Computed values

At the r2SCAN ΔSCF level, the S–vacancy pair (S$_\text{Ge}$–V$_\text{Ge}$) in diamond-cubic germanium (at the measured lattice, charge 0, atom: Ge with 3 Ge at 2.49 to 2.50 Å, 2.0 Å from the defect) (remark: such values missed their lab check; the ground state's spin is unsure; one k-point can split like atoms by about 0.3 eV) shows a Ge 2p core-level shift (CLS) referenced to the ideal bulk crystal of -0.80 eV, an initial-state term of ΔE$_{B}$(Ge 2p) (defective minus perfect crystal) of -0.79 eV and a screening contribution to the Ge 2p binding-energy shift with respect to the pristine crystal of -0.01 eV.

At the collision-limit rate theory on ωB97M-V//ωB97X-D3(BJ) level, the gas-phase ligand exchange Ni(CH2CHCH2)Cp + GeH4 → NiHCp + GeH3CH2CHCH2 (remark: not checked against measurements; no saddle was found, and the real rate may be far lower; needs a change of spin, so may be far slower; a second search found a slower path, over a saddle) shows a log10 of the upper limit to the high-pressure rate constant (cm³ molecule⁻¹ s⁻¹) for the singlet pathway at 100 °C of -20.4, a log10 of the upper limit to the high-pressure rate constant (cm³ molecule⁻¹ s⁻¹) for the singlet pathway at 200 °C of -17.3, a log10 of the upper limit to the high-pressure rate constant (cm³ molecule⁻¹ s⁻¹) for the singlet pathway at 300 °C of -15.2 and a log10 of the upper limit to the high-pressure rate constant (cm³ molecule⁻¹ s⁻¹) for the singlet pathway at 400 °C of -13.8.

At the rev-vdW-DF2 level, the reaction Ru(acac)2(CO)2* → Ru(acac)2(CO)* + CO* on Al/Ru-terminated RuAl(110) (acac: acetylacetonate) shows a stretched Ru-C bond length in the TS geometry (bond breaking) of 2.77 Å, a TS imaginary mode frequency with a frozen slab (absolute value) of 63 cm-1, a net Bader charge on the adsorbate in the activated complex of -1.72 e and a ZPVE correction to the forward barrier height of 0.05 eV.

According to r2SCAN+rVV10, t-phase (P42/nmc) ZrO$_{2}$ with La and Sc dopants on 3.12% and 3.12% of the cation sites and compensating vacancies on 1.56% of the O sublattice (cell and ions relaxed to zero stress, single Zr$_{30}$LaScO$_{63}$ SQS cell) (remark: this method missed its lab check) has a mean strain-clamped static permittivity, electronic plus ionic of 46.1, a smallest principal component of the clamped static dielectric tensor of 20.4, an intermediate principal static dielectric constant at constant strain of 57.9 and a highest principal static relative permittivity at constant strain of 60.1.

According to LAK on r2SCAN geometries, a Zn atom (bonded to 4 O; 2.46 Å from the defect) at interstitial H (charge +1; as a hydroxyl; nearest metals Zn at 2.5 Å, Zn at 2.5 Å, Zn at 2.7 Å, Zn at 2.7 Å and In at 2.8 Å) in a-In-Zn-O (cation ratio In:Zn = 1:2) (remark: such values missed their lab check; a learned potential made the glass) has a QCC C_Q for Zn-67 of 17.3 MHz.

According to ωB97X-D3(BJ), the precursor complex in the gas-phase ligand metathesis of TaF$_{5}$ with Ga(CH$_{3}$)$_{3}$ giving Ta(CH$_{3}$)F$_{4}$ and Ga(CH$_{3}$)$_{2}$F (singlet spin state) has an entropy minus the summed entropies of the isolated reactants, all at 1 bar and 298 K of -138.6 J/(mol K) and a Hirshfeld partial charge summed over the first reactant's atoms of -0.23 e.

At the r²SCAN level, an In atom (bonded to 6 O at 2.09 to 2.53 Å) in amorphous In-Ga oxide (In:Ga = 2:1) (defect-free, quenched sample 6) (remark: such values missed their lab check, which had only other elements; a learned potential made the glass) shows a ¹¹⁵In quadrupolar coupling constant C_Q of -210 MHz and an asymmetry parameter η of the electric field gradient tensor of 0.32.

At the r2SCAN+rVV10 + harmonic transition-state theory on rescaled r2SCAN geometries and vibrations level, diffusion of interstitial F in titanium diboride in P6/mmm, #191 (fastest direction, in the (001) plane, at 1 bar F$_{2}$, assuming a dilute solution and no compound formation) (remark: not checked against measurements) shows a base-10 logarithm of the permeability in atoms per meter per second at 100 °C of -48.1, a base-10 logarithm of the permeability in atoms per meter per second at 400 °C of -18.6 and a base-10 logarithm of the permeability in atoms per meter per second at 800 °C of -4.9.

At the r2SCAN+rVV10 level, Ba-substituted polar orthorhombic HfO$_{2}$ with Ba on 6.25% of cation sites and 3.12% of the O sites vacant to compensate it (lattice-matched to the polar phase's (111) plane under -2% biaxial strain, own minimum-energy orientation, cation disorder from a single Hf$_{30}$Ba$_{2}$O$_{62}$ SQS) (remark: not checked against measurements) shows a smallest of the three pseudocubic lattice parameters of 4.972 Å, a pseudocubic lattice parameter b$_{pc}$, with a$_{pc}$ ≤ b$_{pc}$ ≤ c$_{pc}$ of 5.066 Å and a largest of the three pseudocubic cell lengths of 5.239 Å.

According to PBEsol on rescaled r2SCAN geometries, I in an interstitial position in nickel monoaluminide in Pm$\bar{3}$m, #221 (another low-energy site, I kicks out an Al and takes its site, I next to 8 Ni and 7 Al, one Al moved onto an Ni site, host Ni displaced off lattice sites, 0.19 Å from the nearest ideal Al site) (remark: not checked against measurements; the lowest interstitial has a host atom off its site, which may take a high barrier to reach; the small cell strains the interstitial, raising its energy) has an energy relative to r2SCAN's most stable site (I next to 9 Ni and 6 Al, one Al atom moved onto a site of Ni, host Ni displaced off the lattice sites), without zero-point energy of 0.13 eV.

At the r2SCAN ΔSCF on r2SCAN+rVV10 geometries level, an O atom (bonded to H and C, and to Ga of the surface) of intact adsorbed iPrOH on pristine GaAs(110) (surface coverage 0.74 nm⁻²) (remark: its lab check passed, but had no case like this) shows a BE(O 1s) relative to E$_{vac}$ of the surface prior to adsorption (single-line experimental calibration) of 538.24 eV.

According to ωB97M-V/C-PCM//B3LYP-D4, the aqueous cleavage of the In-O bond of In(OH)2(H2O)-OSn(OH)3 (a cluster model of an oxide of In, Ga, Zn or Sn, such as IGZO or ITO) by water (hydrolysis pathway, in pure water, 3 extra water molecules treated explicitly) (remark: this method missed its lab check; the change with temperature is unreliable; the metal has fewer neighbors than in many solids, so may react far more easily than its film; the metal may hold too few waters; ωB97M-V's barriers on metals are below measured ones; forms with a further bridge, which can be much lower, were left out) has a log10 of the pseudo-first-order Eyring rate constant per bond in s⁻¹ at 80 °C in pure water of 6.6 and a log10 of the pseudo-first-order Eyring rate constant per bond in s⁻¹ at 160 °C in pure water of 7.6.

At the r2SCAN+rVV10 level, the reaction O-H* + AlCl3 → O-AlCl2* + HCl (first ligand exchange) on amorphous Ta2O5 with 4.7 OH per nm² (1.27 nm² cell) (remark: one patch of a glass that a learned potential made) shows an interatomic distance of the newly created Al-O bond in the reaction product of 1.73 Å.

At the HSE level, the P-vacancy pair (P$_\text{Si}$–V$_\text{Zr}$) in zircon-type ZrSiO$_{4}$ (charge 0, spin 1/2, about C1 symmetry, nucleus: Zr with 8 O at 2.12 to 2.28 Å, 4.22 Å from the atom with the most spin) (remark: this charge is never the stable one; the isotropic part is numerically unsure by about 3 MHz; the isotropic part lacks core polarization) shows a ⁹¹Zr Fermi contact term A$_{iso}$ of 0.82 MHz.

At the HSE level, the Mg-Sr pair (Mg$_\text{Al}$–Sr$_\text{La}$) in rhombohedral perovskite lanthanum aluminium oxide (ground-state structure at each charge state q) (remark: rough, as the host's stress is far from linear; the pair may not be bound; not checked against measurements) shows a pressure coefficient of ε(0/-2) − E$_{V}$ of -13 meV/GPa and a pressure dependence of the (0/-2) level depth below E$_{C}$, d(E$_{C}$ − E$_{T}$)/dP of 4 meV/GPa.

According to r2SCAN molecular dynamics, the recoil ejection of Ga(OH) from the surface of GaN(10-10), with one OH on each top Ga and one H on each top N (kick along the outward normal to the group Ga(OH) as a whole, which has 3 Ga-N bonds to the surface and whose Ga lies 2.15 Å below the highest atom, 0.99 nm² cell at 0 K, one trajectory after a recoil of 12.06 eV) has a Ga(OH) height at 10.3 fs relative to its initial position of 0.52 Å, a Ga(OH) height at 20.8 fs relative to its initial position of 1.00 Å, a Ga(OH) height at 34.3 fs relative to its initial position of 1.52 Å, a Ga(OH) height at 50.8 fs relative to its initial position of 2.02 Å, a Ga(OH) height at 73.3 fs relative to its initial position of 2.53 Å and a Ga(OH) height at 103.3 fs relative to its initial position of 3.01 Å.

At the HSE level, Li on Zn's site next to Mg on Zn's site in InGaZnO4 in P2/m (Ga and Zn ordered in rows, charge 0, spin 1/2, about C1 symmetry, nucleus: O with 2 Ga at 1.86 to 2.11 Å and 2 Zn at 2.03 to 2.04 Å, 2.65 Å from the atom with the most spin) shows a principal component of A(¹⁷O) with the smallest absolute value of 3.97 MHz, a principal component of A(¹⁷O) with the second-largest magnitude of 4.18 MHz, a ¹⁷O principal hyperfine coupling constant (largest in magnitude) of -24.6 MHz and an A$_{iso}$^core(¹⁷O) of 7.85 MHz.

At the HSE level, the C-vacancy pair (C$_\text{Si}$–V$_\text{Si}$) in 4H-carborundum (ground-state structure at each charge state q) (remark: the spin is unsure; not checked against measurements) shows a relaxation volume ΔV$_{rel}$ of the -2 charge state, Fermi energy at the valence band edge of -6.1 Å3, an Ω$_{rel}$ for q = -2 with E$_{F}$ at the conduction-band minimum of -6.9 Å3, a linear strain dependence of the formation energy under in-plane biaxial tension on (001), defect charge -2, Fermi level pinned at the valence band edge of 272 meV/%, a dE_f/dε for uniaxial stress ∥ [100] (ε > 0 in tension, q = -2, E$_{F}$ = E$_{VBM}$, min. over orientations) of 103 meV/% and a strain coefficient of the formation energy (tension positive) for uniaxial loading along [100] with free lateral relaxation, most positive over orientations, charge -2, Fermi level at E$_{V}$ of 116 meV/%.

At the harmonic transition-state theory on optB88-vdW//rev-vdW-DF2 level, the reaction CH4* → CH3* + H* on Si-terminated IrSi(011) (axes b < a < c) precovered with 8.9 CH3 per nm² (1.57 nm² cell) (remark: the same calculation in rev-vdW-DF2 missed its lab check on clean surfaces' barriers; the layer has a lower arrangement that the search missed; counts from the reactant's rearranged layer; the top may be too high, as its layer is in a higher form than the reactant's) shows a log10(k$_{rev}$/s⁻¹) at 300 °C, per site at unit coverages of 1.5 and a log10 of the reactive sticking coefficient at 300 °C, neglecting site blocking by the layer of -18.9.

According to PBEsol on r2SCAN+rVV10 geometries, a free-standing (100) slab of antipolar orthorhombic (Pbca) HfO$_{2}$ with 6 cation layers (indices based on a 10.0 × 5.2 × 5.0 Å unit cell, -1.5% in-plane biaxial strain, no adsorbates) (remark: not checked against measurements; it may have no barrier to the lower form; only metastable) has a surface energy per unit area (mean of both faces, relative to the equally strained crystal) of 2.06 J/m2, an E$_{rel}$ (ref. bulk m-phase, P21/c, at zero strain) of 611.3 meV per cation and an absolute vacuum-level difference between the two surfaces of 0.36 eV.

At the HISS level, P replacing one Ge atom near the interface of the GeO$_{2}$/Ge(001) stack after H addition (distance from interface 1 into the Ge: 3.6 Å) (remark: one site in one model; the passivant doesn't stay bonded at the defect; not checked against measurements) shows an energy released on binding a free H atom, with the defect in charge state -1 both before and after of 1.42 eV.

At the rev-vdW-DF2 on r2SCAN+rVV10 geometries level, one H2 molecule in Na$_{2}$Si$_{2}$O$_{5}$ in the amorphous state (energetically preferred site in one glass model, centered 2.47 Å from the nearest atom of the unperturbed network, closest approach H–O at 2.36 Å) (remark: not checked against measurements; a learned potential made the glass; bonds of the glass change) shows an energy of solution from the gas phase (negative if energetically favourable) of -0.05 eV.

At the r2SCAN on r2SCAN+rVV10 geometries level, a C atom (in C5H5O3Ru; bonded to H, 2 C and Ru; one of 3 alike) of the adsorbed product of the step O-Ru(C5H5)* + O3 → O-Ru(C5H5O3)* (earlier: RuCp2 binds at O-H and loses Cp as CpH) on α-cristobalite SiO2(101) with 4.9 single silanols per nm² (coverage 0.61 per nm²) (remark: the product may have lower forms) shows a ground-state Bader charge of C of -0.14 e, a Bader charge of C with the core hole (hole charge included) of -1.14 e, a Bader electrons gained by the adsorbate upon core-hole creation (overestimates the charge transfer) of 0.21 and an initial-state C 1s CLS range over like atoms (max − min) of 0.30 eV.

At the optB86b-vdW on r2SCAN geometries level, an Y atom occupying a Nb lattice site in columbium carbide in Fm$\bar{3}$m, #225 (remark: not checked against measurements) shows a solution energy of Y relative to bulk Y and bulk Nb of 0.67 eV.